1. MnInGaO4 (space group Imma): r2SCAN+U mean phonon frequency 333 cm-1, Debye temperature of the mean phonon frequency 639 K, widest phonon gap 0 cm-1, zero point energy 62.0 meV/atom, isochoric specific heat at 298 K 0.455 J/(g K)
2. ordered Hg0.75Cd0.25Te (space group P-43m): r2SCAN+rVV10 mean phonon frequency (Hg) 58 cm-1, mean phonon frequency (Cd) 94 cm-1, mean phonon frequency (Te) 109 cm-1